Simulation summary

orthorhombic AlMn2Y2Sb (Amm2) was studied in PBE, where its magnetic moment equals 0.9 μB/atom.